{"formula": "PtSi2", "sg": "Fm-3m", "xc": "GAM", "density of states N(E) averaged over approximately EF ± 0.2 eV [states/eV per atom]": 0.280, "Fermi-surface average of vF [10⁵ m/s]": 6.777}
{"formula": "ZrSHCl", "sg": "R3m", "case": "-1.2% uniaxial strain along [1-100]", "xc": "PET-OMat-S+D3(BJ) (machine-learned potential)", "strain energy [meV per atom]": 1.266, "axial stress under uniaxial loading (tensile positive) [GPa]": -2.022}
{"formula": "Al4PN3", "sg": "P-43m", "xc": "LAK", "ΔHf [eV per atom]": -1.08}
{"formula": "Pt3S2", "sg": "R32", "xc": "r2SCAN meta-GGA", "density of states N(E) averaged over approximately EF ± 0.2 eV [states/eV per atom]": 0.350}
{"formula": "WMoRu2", "sg": "P4/mmm", "xc": "SOGGA", "Debye characteristic temperature from elastic data [K]": 427.2}
{"formula": "Ge3SSe2", "sg": "C2/c", "xc": "r2SCAN meta-GGA", "ΔHf [eV per atom]": -0.14}
{"formula": "Zn3Ag", "sg": "Cmmm", "xc": "HSE06 hybrid DFT", "density of states N(E) averaged over approximately EF ± 0.2 eV [states/eV per atom]": 0.212, "Fermi-surface average of vF [10⁵ m/s]": 12.30}
{"formula": "YAlF6", "sg": "Fm-3m", "xc": "PET-MAD-S 1.6+D3(BJ) (machine-learned potential)", "B0 [GPa]": 97}